Simulation summary

Calculations on a slab model of the tetragonal HfO2 (001) surface (P42/nmc, free-standing, 6 cation layers) (indexed on a 3.6 × 3.6 × 5.2 Å cell, with 1 × (O replaced by 2 F) on each face per 25 Å² cell) with r2SCAN+rVV10 (remark: not checked against measurements) yield a total energy of the corresponding bulk phase relative to the bulk m-phase (P21/c) of 127.8 meV per cation.